r2SCAN+rVV10 run on Cs5Cu2In2ReSe10 (#15) finished: mean atomic volume = 33.0 Å³ per atom
DFT-r2SCAN run on Fe3NiSi4 (#146) finished: modulus of rigidity = 136 GPa, elastic modulus = 341 GPa
DFT-HSE06 run on Sr9Sb2Te6 (P-4m2) finished: calculated minimum direct band gap = 1.02 eV
DFT-r2SCAN run on MnTa3O6 (#182) finished: mean atomic volume = 12.2 Å³ per atom
r2SCAN+U+rVV10 run on Y2Ni2O7(331) surface (#227), spin-paired calculation (remark: may be polar) finished: specific surface energy = 1.77 J m-2
DFT-r2SCAN run on Mg2Ir5AlB2(110) surface (#127) finished: r2SCAN energy change on adsorption of CO without dissociation = -2.32 eV
DFT-r2SCAN run on LuNi4Si (Cmmm) finished: modulus of rigidity = 84 GPa, elastic modulus = 218 GPa
DFT-r2SCAN run on CsSc3Rh2Sn (I4/mmm) finished: volumetric mass density = 5.57 g/cm3, cohesive energy of the solid = 4.57 eV/atom, density of states at the Fermi level = 0.448 per eV per atom
r2SCAN+U run on CuBeO2 (#131) finished: largest atom-resolved magnetic moment = 0.65 μ_B, net magnetization = 0.00 T, energy of the lowest non-ferromagnetic order relative to the ferromagnetic state = -11 meV per magnetic atom
r2SCAN+rVV10 run on W2Re3O2N8H5(10-1) surface (#1) (remark: may be polar) finished: specific surface energy = 2.37 J m-2
DFT-HSE06 run on NaCa3RuO6 (#167) finished: calculated VBM–CBM gap = 2.83 eV
G0W0 from r2SCAN, with spin-orbit coupling where it matters, at 300 K run on CaY2HfSe6 (#12), start: r²SCAN, carriers: electrons finished: G0W0 electron density-of-states effective mass = 1.01 m_0
DFT-HSE06 run on Cs3In(O2)3 (R32) finished: calculated minimum direct band gap = 4.46 eV, calculated band gap with SOC = 4.43 eV
r2SCAN+rVV10 run on Ba4As2Te (Pnma), neutral Te vacancy, Te-rich finished: E_f = 4.69 eV
DFT-r2SCAN run on Li3Zn4AsS8 (P-4) finished: B0 = 51 GPa
HSEsol run on Al2Si34C35O (#38) finished: calculated VBM–CBM gap = 2.04 eV
DFT-r2SCAN run on Ti2Cu2GeSi (#129) finished: volumetric mass density = 6.36 g/cm3, formation energy with respect to competing phases = 5 meV per atom, cohesive energy of the solid = 4.81 eV/atom, density of states at the Fermi level = 0.32 per eV per atom
DFT-HSE06 run on Ba4CaO5 (R-3m) finished: calculated VBM–CBM gap = 3.91 eV
r2SCAN+rVV10 run on BaLaH2OI (#129) finished: magnetization M = 0.00 Bohr magnetons per atom
DFT-r2SCAN run on MnFe4Sb12 (#204) finished: E_f = 0.10 eV/atom
DFT-r2SCAN run on Hf2Zr4Ru5Pt2 (#83) finished: volumetric mass density = 11.87 g/cm3, formation energy with respect to competing phases = 106 meV per atom, cohesive energy of the solid = 6.78 eV/atom, density of states at the Fermi level = 0.32 per eV per atom
DFT-r2SCAN run on ScCo3Si2 (#74), spin-paired calculation finished: volumetric mass density = 6.13 g/cm3, cohesive energy of the solid = 5.18 eV/atom, density of states at the Fermi level = 0.331 per eV per atom
DFT-r2SCAN run on SrCaPb2O6 (#31) finished: volumetric mass density = 7.44 g/cm3, formation energy with respect to competing phases = 14 meV per atom, cohesive energy of the solid = 4.59 eV/atom
DFT-r2SCAN run on Ba2Hf6N9 (P-31m) finished: magnetization M = 0.00 Bohr magnetons per atom
DFT-PBEsol run on CaHf4CN4 (#166) finished: E_f = -1.67 eV/atom
vdW-DF3-opt2 run on Al2Zr2Ti2Se4S7(0001) surface (#164) finished: vacuum work function = 7.39 eV
DFT-r2SCAN run on Mn2CrMo2O12 (#60) finished: magnetization M = 0.00 Bohr magnetons per atom
DFT-HSE06 run on Li2CaMg2HfN4 (#164) finished: calculated VBM–CBM gap = 1.99 eV
r2SCAN+rVV10 run on MgAl2O4 spinel(100) surface (#227), another termination (remark: may be polar) finished: specific surface energy = 2.65 J m-2 [experiment: MgAl2O4 (spinel, Fd-3m): mean surface energy = 1.8 J/m² (surface enthalpy, derived indirectly, oxide melt solution calorimetry)]
r2SCAN+rVV10 run on Tl2Si4O9 (P63/m) finished: calculated VBM–CBM gap = 3.61 eV
r2SCAN+rVV10 run on LiSn2O3(OH)3(010) surface (#8) finished: specific surface energy = 1.86 J m-2
DFT-r2SCAN run on Na2Zr6O6N3 (P-31m) finished: E_f = -2.60 eV/atom